With r2SCAN, we obtain for HfZr<sub>2</sub>Pt<sub>3</sub>Al<sub>3</sub> (Amm2, No. 38) a volumetric mass density of 10.78 g cm⁻³ and a mean interatomic distance between zirconium and its 11 nearest neighbouring atoms of 2.995 angstrom.
Calculations on Cu<sub>6</sub>Zn (R-3, No. 148) with HSE06 yield a theoretical band-gap energy of 0.00 eV.